DFT results

At the DD-PBE0 on HSE06 geometries level, nickel incorporated on the magnesium sublattice (NiMg) in B1 MgO (charge -1, spin 1/2, about D2h symmetry, nucleus: Ni with 6 O at 2.15 to 2.26 Å, part of the defect and with the most spin) (remark: transition-metal guests' couplings missed their lab check; much of the isotropic part may be the PAW potential's error; the orbital term is left out, and may be large) shows an A_iso(⁶¹Ni) of 69.1 MHz.

At the PBEsol on HSE06 geometries level, nickel incorporated on the silicon sublattice (NiSi) in 3C-SiC [F-43m, No. 216] (3C polytype, charge -1, spin 3/2, about Td symmetry, nucleus: Ni with 4 C at 1.98 Å, part of the defect and with the most spin) (remark: transition-metal guests' couplings missed their lab check; much of the isotropic part may be the PAW potential's error; the orbital term is left out, and may be large) shows an A_iso(⁶¹Ni) of 18.8 MHz.